Computed values

We ran PBE0-D3(BJ)//ωB97X-D3(BJ) on the gas-phase dissociation NMe3 → NMe2 + CH3 (parent molecule: trimethylamine) (remark: not checked against measurements) and found that its D_0 is 3.16 eV. When the gas-phase dissociative electron attachment e⁻ + SeH(SiH3) → Se(SiH3) + H⁻ is calculated with PBE0-D3(BJ)//ωB97X-D3(BJ) (remark: not checked against measurements), the thermochemical threshold at 0 K is 2.60 eV. When aluminum interstitial in amorphous SiOCN with 11% hydrogen (EF − E_VBM = Eg/2) is calculated with DD-PBE0 on r2SCAN geometries (remark: not checked against measurements; the glass is a bond-switching model), the thermodynamically stable charge state is 1 e. When gaseous MnCl(CO)2 (name: dicarbonylchloromanganese) is calculated with PBE0-D3(BJ)//ωB97X-D3(BJ) (remark: not checked against measurements; a ground state's spin is unsure), the EA_ad is 1.76 eV and the vertical detachment energy of the anion is 2.25 eV. We ran r2SCAN+rVV10 on an inhibitor layer of FC6H4NH2 (bound by FC6H4NH2 + OH* → C6H5NF* + H2O) on a-Al2O3 (7.2 OH/nm²) (A = 1.11 nm², θ = 0.9 molecules nm⁻²) (remark: one patch of a glass that a learned potential made; the slab has a lower form) and found that its van der Waals surface coverage is 0.36, its diameter of the largest pinhole in the layer is 7.2 Å and its mean molecular height above the surface, measured to the topmost atom is 1.6 Å. We ran HSE06 ΔSCF on r2SCAN geometries on an O atom (of a hydroxyl; neighbours Ga at 1.89 Å (which has 4 O), Zn at 2.02 Å (4 O); H at 0.966 Å; 0.97 Å from the defect) at an O vacancy holding two H (charge +2; as one H on metal and a hydroxyl; the missing O was bonded to 2 In and 1 Zn; nearest metals In at 2.0 Å, Zn at 2.5 Å, Zn at 2.8 Å, Zn at 3.7 Å and Ga at 4.0 Å) in low-density amorphous InGaZnO4 (4.75 g/cm³) (remark: a learned potential made the glass; includes a lasting rearrangement of the glass; without the cell's charged background, about 0.2 eV higher per unit of positive charge) and found that its XPS chemical shift ΔEb of the O 1s level relative to its mean in the defect-free film is 1.94 eV. We ran optB88-vdW//r2SCAN+rVV10 on the reaction aniline → NHPh* + H* (by N-H scission) on amorphous Ta2O5 with 4.7 OH per nm² (1.27 nm² cell) (remark: not checked against measurements; one patch of a glass that a learned potential made; the slab has a lower form) and found that its reaction energy from the separated reactants to the adsorbed products is -0.61 eV. We ran HSE06 on a dangling bond on an N atom bonded to three Ga, near the Si3N4–GaN(1-100) interface (1.0 Å into the GaN from interface 2, total charge 0, reaction: N• + H2 → N-H + H) (remark: one path at one site in one model; the start was held apart, and is no minimum; not checked against measurements) and found that its reaction energy, ΔE is -1.09 eV. We ran ωB97M-V//ωB97X-D3(BJ) on the gas-phase dissociation ZnMeI⁺ → ZnMe + I⁺ (remark: not checked against measurements) and found that its dissociation energy at 0 K is 4.48 eV. When the bcc Mo(110)/B (3.6 atoms/nm²)/bcc Mo(110) interface (bottom-up layer sequence, 0° between close-packed rows) is calculated with r2SCAN + Landauer transport (remark: this method missed its lab check on sharp joins of pure metals; an idealized interface), the resistance–area product (RA) is 0.280 fΩ m², the mean electron reflection probability is 24.5 % and the Landauer–Büttiker conductance per unit area is 0.8744 ×10¹⁵ S/m². We ran rev-vdW-DF2//r2SCAN+rVV10 on the reaction La* + 3 F* + 2 HCOOH(g) → La vacancy + LaF(HCOO)2(g) + 2 HF(g) at a top La atom (originally bonded to 9 F) on LaF3(0001) (1.33 nm² cell) (remark: r2SCAN+rVV10 missed its lab check on which materials etch) and found that its overall reaction energy per removed atom is 5.18 eV. We ran RPBE on an Ru(0001)/a-Ta3SiN2/Ru(0001) sandwich with a roughly 10 Å melt-quenched Ta3SiN2 layer between hcp Ru electrodes (minimum-energy sample out of 3 small ones, bottom layer first, close-packed directions ∥) (remark: the same calculation in r2SCAN missed its lab check; a learned potential made the glass) and found that its W_sep,rigid at the weakest cut is 3.98 J/m², its relaxed separation work at the cut weakest under rigid separation is 3.58 J/m², its unrelaxed separation work between the underlying Ru and the Ta3SiN2 is 3.98 J/m² and its rigid-cut work of separation, Ta3SiN2/upper Ru is 4.39 J/m². We ran LAK on r2SCAN geometries on an In atom (neighbours O at 2.08, 2.14, 2.26, 2.33 and 2.41 Å; H at 1.78 Å; nearest metal Ga at 2.92 Å; 1.78 Å from the defect) at interstitial H (charge -1; as H on metal; nearest metals In at 1.8 Å, Ga at 2.1 Å, In at 2.3 Å, Ga at 3.3 Å and In at 3.4 Å) in amorphous InGaO_x (In/Ga = 1/1) (remark: such values missed their lab check, which had only other elements; a learned potential made the glass; usually not the lowest form at this charge) and found that its ¹¹⁵In quadrupolar coupling constant C_Q is 329 MHz and its η (EFG) is 0.53. We ran r2SCAN ΔSCF on r2SCAN+rVV10 geometries on an O atom (bonded to C, and to Ti of the surface) of intact adsorbed CO on TiSi2(001) (Strukturbericht C54, clean surface) (surface concentration Γ = 0.64 nm⁻²) (remark: its lab check passed, but had no case like this; the thin slab distorts; the surface is metastable, as it has a lower form) and found that its oxygen 1s electron binding energy below the Fermi level after calibration against a single experimental peak is 530.59 eV. We ran r2SCAN on the 14 O atoms (those within 4 Å of the defect) at an O vacancy (charge +2; the missing O was bonded to 4 Zn; nearest metals Zn at 2.2 Å, Zn at 2.6 Å, Zn at 3.0 Å, Ga at 3.1 Å and Zn at 3.2 Å) in amorphous Ga-Zn oxide (Ga:Zn = 1:2) (remark: not checked against measurements; a learned potential made the glass; without the cell's charged background, about 0.2 eV higher per unit of positive charge) and found that its average defect-induced change in the initial-state O 1s binding energy of the same atoms is 0.03 eV. When the reaction CH3C(CH2)NC(CH2)N* → CH3CCH2* + CH2C(N)N* on Ni/Si-terminated NiSi(111) is calculated with optB88-vdW//rev-vdW-DF2 (remark: not checked against measurements), the ΔEr (each adsorbed species calculated separately) is -0.71 eV. We ran harmonic transition-state theory on r2SCAN+rVV10//rev-vdW-DF2 on the reaction Ru(PhEt)(chd)* → Ru(cyclo[C(CH2CH2)CHCHCHCHCH])(chd)* + H* on Ru(10-15) (PhEt: ethylbenzene, chd: 1,3-cyclohexadiene) (remark: the same calculation in rev-vdW-DF2 missed its lab check on barriers) and found that its log10 of the probability of reaction per surface impingement from the gas at 300 °C is 0.0. We ran r2SCAN on r2SCAN+rVV10 geometries on a surface O atom (bonded to H and Si, and to Hf of the adsorbate; donating an H bond to O; level with the adsorbate-free surface's top heavy atom) beside intact adsorbed HfBr4 on Si(100)-(2×1), with one OH and one H on each dimer, and every OH on the same side of the row (coverage 0.85 per nm²) and found that its O Bader charge (ground state) is -1.49 e and its Q_Bader of O (final state, incl. core-hole charge) is -0.97 e. When the third transition state in the aqueous cleavage of the In-O bond of In(OH)2(H2O)-OZn(OH)(H2O)2 (a cluster model of an oxide of In, Ga, Zn or Sn, such as IGZO or ITO) by HF (3 further explicit waters, etchant at 1 mol/L, a path on which the metal first binds the new group; at this point: In-O breaks) is calculated with B3LYP-D4/C-PCM, the In–O(leaving group) distance is 3.240 Å and the imaginary frequency magnitude is 93 cm-1. We ran ωB97M-V/SMD//B3LYP-D4 on aqueous Hf-O scission with H2PO4⁻ as the etching species (Hf(OH)3-OHf(OH)3 cluster for HfO2) (with 3 extra explicit water molecules and 1 M etchant, route where the new group first attaches to the metal) (remark: this method missed its lab check; the change with temperature is unreliable; the metal has fewer neighbors than in many solids, so may react far more easily than its film; the metal may hold too few waters; ωB97M-V's barriers on metals are below measured ones; forms with a further bridge, which can be much lower, were left out) and found that its Gibbs free energy of activation ΔG‡ at 80 °C for the greatest climb from the reactants or any previously reached minimum is 75.2 kJ mol⁻¹, its log10 k (Eyring, per bond, k in s⁻¹, 80 °C, 1 M etchant) is 1.7, its Gibbs free energy of activation ΔG‡ at 160 °C for the greatest climb from the reactants or any previously reached minimum is 78.4 kJ mol⁻¹ and its log10 k (Eyring, per bond, k in s⁻¹, 160 °C, 1 M etchant) is 3.5. When an O atom (bonded to 1 In and 3 Zn at 1.95 to 2.16 Å) in amorphous InZnO_x (In/Zn = 1/1) (defect-free, melt-quenched sample 4) is calculated with LAK on r2SCAN geometries (remark: such values missed their lab check; a learned potential made the glass), the ¹⁷O quadrupolar coupling constant C_Q is 2.80 MHz. When the point defect S_{Se} in zinc-blende ZnSe (optimal growth conditions for doping, S at -0.26 eV and Se at 0 eV on a chemical-potential scale where the pure elements are 0) is calculated with r2SCAN with HSE06 band edges (remark: not checked against measurements), the E_f(q = 0, EF = E_VBM) is 0.07 eV and the ΔHf (EF = E_VBM + Eg/2) is 0.07 eV. When gaseous TaCl2I (name: dichloroiodotantalum) is calculated with PBE0-D3(BJ)//ωB97X-D3(BJ) (remark: not checked against measurements; a ground state's spin is unsure), the VIE is 7.52 eV, the IE_ad is 7.33 eV and the EA_ad is 1.62 eV. We ran LAK on r2SCAN geometries on a Ga atom (bonded to 4 O; 3.44 Å from the defect) at an O vacancy (charge +2; the missing O was bonded to 1 In, 1 Ga and 2 Zn; nearest metals Zn at 2.1 Å, Zn at 2.2 Å, In at 2.4 Å, Ga at 2.5 Å and In at 3.0 Å) in amorphous In-Ga-Zn-O (In:Ga:Zn = 2:1:3) (remark: such values missed their lab check; a learned potential made the glass) and found that its ⁷¹Ga quadrupole coupling constant (C_Q) is 24.3 MHz. We ran HSE06 on r2SCAN geometries on an In atom (bonded to 6 O; 3.13 Å from the defect) at an O vacancy holding two H (charge +2; as one H on metal and a hydroxyl; the missing O was bonded to 3 In; nearest metals In at 2.1 Å, In at 2.5 Å, Zn at 2.8 Å, In at 2.9 Å and Zn at 3.4 Å) in amorphous In-Ga-Zn oxide (In:Ga:Zn = 4:2:3) (remark: such values missed their lab check, which had only other elements; a learned potential made the glass) and found that its ¹¹⁵In quadrupolar coupling constant C_Q is -119 MHz. We ran PBE0-D3(BJ)//ωB97X-D3(BJ) on NH2⁻ formation from gaseous TaCl3(NH2) by electron-induced ion-pair dissociation, leaving TaCl3⁺ (remark: not checked against measurements) and found that its thermochemical threshold at 0 K is 11.06 eV. When an O atom (bonded to 2 In and 1 Zn; 2.91 Å from the defect) at interstitial H (charge -1; as H on metal; nearest metals Zn at 1.7 Å, Zn at 1.7 Å, In at 2.7 Å, In at 3.2 Å and Zn at 3.4 Å) in amorphous In-Ga-Zn-O (In:Ga:Zn = 2:1:2) is calculated with HSE06 on r2SCAN geometries (remark: such values missed their lab check; a learned potential made the glass; usually not the lowest form at this charge), the ¹⁷O quadrupolar coupling constant C_Q is -2.98 MHz. When a substrate-free layer, 0.64 nm thick, parallel to the (100) plane of Mo2N (space group I4_1/amd, No. 141) (3 monolayers) is calculated with PBEsol on rescaled r2SCAN geometries, the density of states at the Fermi level is 0.860 states/(eV atom). When the reaction MoCl5 → MoCl4* + Cl* at a full inhibitor layer of acetic acid (bound by AcOH → C2H3O2* + ½ H2; 7.4 per nm²), less one molecule per cell, on W (110), bare (1.48 nm² surface unit cell, gas-phase pressure of 10 Pa) is calculated with transition-state theory on rev-vdW-DF2//r2SCAN+rVV10 (remark: not checked against measurements; a product has no bond to the surface, and might desorb; each molecule is taken to wait as the bound ion; the inhibitors move aside, over an unknown barrier; with estimated vibrations), the common logarithm of the rate coefficient for the reverse process (per second) at 400 °C is 4.5. When S on N's site next to interstitial H in wurtzite GaN (space group P63mc) (charge 0, atom: N with 4 Ga at 1.91 to 1.97 Å, 2.4 Å from the defect) is calculated with r2SCAN ΔSCF (remark: such values missed their lab check), the EB(N 1s) − EB(N 1s, perfect crystal) is -0.39 eV, the initial-state contribution to the N 1s core-level shift relative to the perfect crystal is -0.37 eV and the final-state contribution to the N 1s core-level shift relative to the perfect crystal is -0.02 eV. We ran rev-vdW-DF2 on F on Se's site in free-standing monolayer InSe and found that its q at EF = E_VBM + Eg/2 is 1 e. We ran rev-vdW-DF2//PBE0-D3(BJ) on the gas-phase reaction AlH2(EtCp) → AlH2(cyclo[C(CH2)CHCHCHCH]) + CH3 (remark: not checked against measurements) and found that its reaction enthalpy ΔrH at T = 298 K is 297.0 kJ mol⁻¹.